Relaxed structures from a DFT study of the ligand transfer F* + SiHCl(CH3)2 → H* + SiFCl(CH3)2, which hands H to a top Hf atom (originally bonded to 6 F) on amorphous HfF4

They can include metastable forms and reference structures, such as a clean host or a free molecule. Learned potentials proposed many of the starting structures, and made any amorphous part.

A slab (C2ClF84H7Hf21Si), relaxed in r2SCAN+rVV10 with the first 41 atoms held:
116
Lattice="11.8 0 0 0 11.8 0 0 0 27.5" pbc="T T F"
F 5.717 9.584 6
F 1.492 7.548 6.907
F 9.397 2.659 7.144
F 1.214 11.111 7.293
F 5.964 4.958 7.647
F 2.848 3.16 7.697
F 9.274 11.02 7.718
F 5.382 11.571 7.737
F 3.58 6.214 7.822
F 3.494 8.928 7.803
Hf 5.394 9.531 7.841
F 5.854 7.575 8.051
F 11.416 1.073 8.326
F 5.754 2.096 8.572
F 0.294 3.442 8.555
F 7.288 9.639 8.612
F 8.407 6.707 8.658
Hf 2.073 7.484 8.687
Hf 10.201 2.698 8.822
F 10.072 4.825 8.817
F 11.653 7.276 8.796
F 3.118 0.094 8.944
F 1.584 5.478 9.087
Hf 5.205 5.897 9.073
Hf 1.021 11.507 9.11
F 1.482 9.423 9.271
Hf 2.189 3.504 9.42
Hf 8.826 10.73 9.517
Hf 5.036 0.693 9.615
F 9.318 0.978 9.594
F 9.474 8.8 9.646
Hf 9.971 6.732 9.745
F 4.931 10.3 9.732
F 11.016 10.793 9.744
F 8.427 3.249 9.844
F 3.878 7.447 9.807
F 1.375 1.622 9.867
F 7.02 11.754 9.894
F 3.743 4.77 10.005
F 3.712 2.307 10.123
F 6.196 4.356 10.172
F 6.261 6.864 10.53
F 10.859 2.749 10.87
F 1.647 7.368 10.859
F 10.89 5.304 10.99
F 1.708 11.214 11.124
F 6.037 1.944 11.173
F 1.318 3.743 11.304
F 8.658 6.667 11.317
F 11.057 7.727 11.285
F 4.134 0.248 11.48
F 7.358 8.95 11.504
Hf 7.359 3.423 11.552
F 9.021 11.054 11.597
F 8.419 1.668 12.035
F 11.3 0.345 12.128
F 9.164 4.092 12.254
F 6.884 5.212 12.381
Hf 11.375 3.973 12.469
Hf 6.952 7.33 12.469
F 2.277 9.222 12.505
F 4.917 7.185 12.649
F 0.731 5.686 12.69
Hf 0.796 7.747 12.654
Hf 2.854 11.154 12.786
F 11.499 9.497 12.861
F 4.613 10.116 12.871
Hf 9.686 0.488 13.123
F 2.399 1.358 13.092
F 4.207 4.495 13.313
F 10.579 2.354 13.439
F 6.808 2.989 13.513
F 2.513 6.931 13.592
F 4.652 1.552 13.817
F 1.187 3.409 13.75
F 8.477 7.129 13.804
F 10.957 7.167 13.759
F 6.65 8.866 13.922
F 9.445 10.451 14.045
F 1.241 11.043 14.047
F 6.568 11.579 13.974
F 10.682 4.816 14.187
Hf 3.128 2.926 14.336
Hf 4.187 6.306 14.535
F 6.168 6.316 14.475
F 8.401 1.266 14.635
F 0.968 8.546 14.694
F 10.926 0.264 14.805
F 3.559 11.051 14.78
F 4.227 8.424 14.859
Hf 11.38 10.04 14.928
Hf 5.398 10.124 14.892
Hf 6.414 1.693 15.061
F 2.851 4.771 15.217
Hf 9.792 6.388 15.292
F 4.957 3.15 15.481
F 8.569 4.93 15.506
F 10.175 8.536 15.619
F 2.554 2.008 15.858
F 5.502 0.171 16.053
F 4.317 6.423 16.419
F 6.072 9.489 16.535
F 11.118 6.078 16.598
F 7.115 2.277 16.705
F 0.148 10.372 16.688
H 6.412 4.965 16.92
Cl 8.165 7.284 17.173
H 9.106 4.09 17.959
Si 7.144 5.572 18.034
C 8.472 4.503 18.743
H 5.38 7.094 18.79
H 8.008 3.664 19.269
C 6.036 6.372 19.277
H 9.092 5.054 19.451
H 5.408 5.608 19.743
H 6.603 6.876 20.062

A slab (C2ClF84H7Hf21Si), relaxed in r2SCAN+rVV10 with the first 41 atoms held:
116
Lattice="11.8 0 0 0 11.8 0 0 0 27.5" pbc="T T F"
F 5.717 9.584 6
F 1.492 7.548 6.907
F 9.397 2.659 7.144
F 1.214 11.111 7.293
F 5.964 4.958 7.647
F 2.848 3.16 7.697
F 9.274 11.02 7.718
F 5.382 11.571 7.737
F 3.58 6.214 7.822
F 3.494 8.928 7.803
Hf 5.394 9.531 7.841
F 5.854 7.575 8.051
F 11.416 1.073 8.326
F 5.754 2.096 8.572
F 0.294 3.442 8.555
F 7.288 9.639 8.612
F 8.407 6.707 8.658
Hf 2.073 7.484 8.687
Hf 10.201 2.698 8.822
F 10.072 4.825 8.817
F 11.653 7.276 8.796
F 3.118 0.094 8.944
F 1.584 5.478 9.087
Hf 5.205 5.897 9.073
Hf 1.021 11.507 9.11
F 1.482 9.423 9.271
Hf 2.189 3.504 9.42
Hf 8.826 10.73 9.517
Hf 5.036 0.693 9.615
F 9.318 0.978 9.594
F 9.474 8.8 9.646
Hf 9.971 6.732 9.745
F 4.931 10.3 9.732
F 11.016 10.793 9.744
F 8.427 3.249 9.844
F 3.878 7.447 9.807
F 1.375 1.622 9.867
F 7.02 11.754 9.894
F 3.743 4.77 10.005
F 3.712 2.307 10.123
F 6.196 4.356 10.172
F 6.264 6.86 10.529
F 10.86 2.754 10.871
F 1.647 7.362 10.861
F 10.898 5.309 10.99
F 1.713 11.214 11.123
F 6.034 1.942 11.172
F 1.315 3.751 11.305
F 8.665 6.66 11.322
F 11.059 7.732 11.281
F 4.139 0.247 11.481
Hf 7.356 3.422 11.55
F 7.371 8.94 11.495
F 9.023 11.055 11.595
F 8.418 1.667 12.029
F 11.304 0.354 12.124
F 9.16 4.093 12.241
F 6.882 5.209 12.383
Hf 11.368 3.978 12.473
Hf 6.961 7.325 12.468
F 2.277 9.224 12.504
F 0.724 5.685 12.713
F 4.927 7.181 12.652
Hf 0.794 7.748 12.654
Hf 2.861 11.152 12.786
F 11.506 9.505 12.855
F 4.617 10.109 12.867
Hf 9.687 0.493 13.116
F 2.396 1.358 13.083
F 4.204 4.487 13.309
F 10.569 2.361 13.44
F 6.808 2.985 13.511
F 2.518 6.937 13.585
F 10.947 7.178 13.748
F 4.646 1.547 13.815
F 1.174 3.401 13.753
F 8.472 7.119 13.823
F 6.657 8.863 13.903
F 9.451 10.458 14.039
F 1.248 11.049 14.049
F 6.561 11.577 13.959
F 10.628 4.825 14.18
Hf 3.121 2.922 14.331
Hf 4.185 6.299 14.534
F 6.162 6.299 14.49
F 8.397 1.256 14.625
F 0.965 8.549 14.692
F 10.931 0.273 14.799
F 3.567 11.043 14.778
F 4.241 8.421 14.868
Hf 5.41 10.115 14.887
Hf 11.386 10.052 14.92
Hf 6.41 1.683 15.053
F 2.842 4.764 15.209
Hf 9.808 6.412 15.313
F 4.96 3.148 15.474
F 8.54 5.01 15.606
F 10.168 8.553 15.601
F 2.558 2 15.854
F 5.509 0.158 16.053
F 4.293 6.412 16.415
F 11.218 6.102 16.529
F 6.167 9.482 16.495
F 7.122 2.264 16.692
F 0.145 10.372 16.686
H 6.331 4.699 17.135
Cl 8.38 7.326 17.389
C 6.396 4.928 18.197
H 9.186 4.692 18.25
H 5.617 5.651 18.442
Si 8.063 5.577 18.614
H 6.211 4.004 18.75
C 8.226 6.236 20.336
H 9.214 6.665 20.507
H 7.474 7 20.538
H 8.08 5.422 21.051

A slab (C2ClF84H7Hf21Si), relaxed in r2SCAN+rVV10 with the first 41 atoms held:
116
Lattice="11.8 0 0 0 11.8 0 0 0 27.5" pbc="T T F"
F 5.717 9.584 6
F 1.492 7.548 6.907
F 9.397 2.659 7.144
F 1.214 11.111 7.293
F 5.964 4.958 7.647
F 2.848 3.16 7.697
F 9.274 11.02 7.718
F 5.382 11.571 7.737
F 3.58 6.214 7.822
F 3.494 8.928 7.803
Hf 5.394 9.531 7.841
F 5.854 7.575 8.051
F 11.416 1.073 8.326
F 5.754 2.096 8.572
F 0.294 3.442 8.555
F 7.288 9.639 8.612
F 8.407 6.707 8.658
Hf 2.073 7.484 8.687
Hf 10.201 2.698 8.822
F 10.072 4.825 8.817
F 11.653 7.276 8.796
F 3.118 0.094 8.944
F 1.584 5.478 9.087
Hf 5.205 5.897 9.073
Hf 1.021 11.507 9.11
F 1.482 9.423 9.271
Hf 2.189 3.504 9.42
Hf 8.826 10.73 9.517
Hf 5.036 0.693 9.615
F 9.318 0.978 9.594
F 9.474 8.8 9.646
Hf 9.971 6.732 9.745
F 4.931 10.3 9.732
F 11.016 10.793 9.744
F 8.427 3.249 9.844
F 3.878 7.447 9.807
F 1.375 1.622 9.867
F 7.02 11.754 9.894
F 3.743 4.77 10.005
F 3.712 2.307 10.123
F 6.196 4.356 10.172
F 6.27 6.843 10.548
F 10.867 2.758 10.869
F 1.65 7.35 10.862
F 10.909 5.319 10.984
F 1.713 11.215 11.125
F 6.017 1.923 11.17
F 1.309 3.784 11.306
F 8.675 6.642 11.334
F 11.069 7.753 11.263
F 4.148 0.236 11.477
Hf 7.341 3.401 11.54
F 7.388 8.908 11.567
F 9.025 11.042 11.599
F 8.397 1.643 12.024
F 11.293 0.381 12.12
F 9.14 4.07 12.184
F 6.873 5.173 12.396
Hf 11.34 3.99 12.476
Hf 6.995 7.275 12.513
F 2.3 9.231 12.499
Hf 0.795 7.76 12.648
F 4.951 7.161 12.663
F 0.67 5.704 12.768
F 11.56 9.559 12.825
Hf 2.872 11.156 12.776
F 4.633 10.1 12.87
F 2.385 1.374 13.027
Hf 9.678 0.492 13.115
F 4.192 4.456 13.288
F 10.523 2.376 13.444
F 6.786 2.946 13.507
F 2.524 6.923 13.549
F 10.906 7.306 13.71
F 4.611 1.481 13.828
F 1.128 3.391 13.756
F 8.5 7.016 13.872
F 6.677 8.816 13.973
F 9.482 10.441 14.043
F 1.264 11.099 14.044
F 6.554 11.534 13.966
F 10.462 4.886 14.083
Hf 3.091 2.903 14.313
Hf 4.175 6.267 14.515
F 6.158 6.259 14.496
F 8.373 1.225 14.63
F 0.999 8.578 14.674
F 10.929 0.29 14.792
F 4.216 8.388 14.843
F 3.556 11.003 14.78
Hf 5.386 10.078 14.879
Hf 11.425 10.079 14.897
Hf 6.381 1.652 15.051
F 2.824 4.743 15.187
Hf 9.948 6.478 15.385
F 4.922 3.113 15.452
F 10.233 8.591 15.687
F 2.517 1.957 15.817
F 8.661 5.181 15.923
F 11.693 6.069 16.007
F 5.523 0.093 16.062
H 7.964 7.771 16.272
F 4.299 6.373 16.397
F 6.008 9.391 16.549
F 7.069 2.244 16.689
F 0.178 10.425 16.662
Si 7.96 7.865 17.762
H 9.087 10.051 17.895
H 6.625 5.853 18.069
Cl 9.81 6.844 18.099
H 5.656 7.304 18.335
C 8.282 9.554 18.439
H 7.388 10.174 18.4
C 6.63 6.848 18.515
H 8.6 9.464 19.48
H 6.786 6.75 19.591

A slab (F83HHf21), relaxed in r2SCAN+rVV10 with the first 41 atoms held:
105
Lattice="11.8 0 0 0 11.8 0 0 0 27.5" pbc="T T F"
F 5.717 9.584 6
F 1.492 7.548 6.907
F 9.397 2.659 7.144
F 1.214 11.111 7.293
F 5.964 4.958 7.647
F 2.848 3.16 7.697
F 9.274 11.02 7.718
F 5.382 11.571 7.737
F 3.58 6.214 7.822
F 3.494 8.928 7.803
Hf 5.394 9.531 7.841
F 5.854 7.575 8.051
F 11.416 1.073 8.326
F 5.754 2.096 8.572
F 0.294 3.442 8.555
F 7.288 9.639 8.612
F 8.407 6.707 8.658
Hf 2.073 7.484 8.687
Hf 10.201 2.698 8.822
F 10.072 4.825 8.817
F 11.653 7.276 8.796
F 3.118 0.094 8.944
F 1.584 5.478 9.087
Hf 5.205 5.897 9.073
Hf 1.021 11.507 9.11
F 1.482 9.423 9.271
Hf 2.189 3.504 9.42
Hf 8.826 10.73 9.517
Hf 5.036 0.693 9.615
F 9.318 0.978 9.594
F 9.474 8.8 9.646
Hf 9.971 6.732 9.745
F 4.931 10.3 9.732
F 11.016 10.793 9.744
F 8.427 3.249 9.844
F 3.878 7.447 9.807
F 1.375 1.622 9.867
F 7.02 11.754 9.894
F 3.743 4.77 10.005
F 3.712 2.307 10.123
F 6.196 4.356 10.172
F 6.272 6.85 10.53
F 10.86 2.773 10.879
F 1.661 7.325 10.862
F 10.905 5.327 10.997
F 1.721 11.217 11.131
F 6.023 1.928 11.169
F 11.091 7.771 11.236
F 1.285 3.81 11.306
F 8.677 6.649 11.324
F 4.15 0.241 11.475
Hf 7.343 3.404 11.542
F 7.393 8.913 11.523
F 9.024 11.044 11.602
F 8.414 1.656 12.021
F 11.287 0.409 12.115
F 9.147 4.093 12.221
F 6.871 5.178 12.378
Hf 11.327 3.99 12.488
Hf 6.97 7.292 12.484
F 2.317 9.23 12.493
F 4.938 7.165 12.648
Hf 0.808 7.779 12.629
F 0.605 5.719 12.832
F 11.595 9.588 12.806
Hf 2.889 11.157 12.791
F 4.641 10.105 12.868
F 2.372 1.37 13.028
Hf 9.676 0.484 13.12
F 4.183 4.45 13.286
F 10.509 2.386 13.463
F 6.787 2.951 13.503
F 2.52 6.92 13.532
F 10.869 7.387 13.648
F 1.102 3.388 13.749
F 4.603 1.484 13.807
F 8.46 6.963 13.84
F 6.679 8.814 13.921
F 9.497 10.413 14.037
F 6.555 11.535 13.964
F 1.275 11.078 14.068
F 10.427 4.876 14.212
Hf 3.083 2.897 14.313
F 6.145 6.234 14.477
Hf 4.17 6.262 14.524
F 8.373 1.217 14.617
F 0.986 8.556 14.666
F 10.937 0.276 14.783
F 3.573 10.996 14.788
F 4.246 8.381 14.87
Hf 5.42 10.069 14.903
Hf 11.428 10.066 14.901
Hf 6.37 1.648 15.047
F 2.791 4.74 15.164
Hf 9.978 6.537 15.325
F 4.896 3.099 15.449
F 10.193 8.548 15.738
F 2.487 1.951 15.806
F 5.512 0.12 16.066
H 11.614 6.266 16.094
F 4.286 6.337 16.395
F 6.224 9.443 16.484
F 7.108 2.334 16.621
F 8.772 5.905 16.611
F 0.189 10.398 16.654
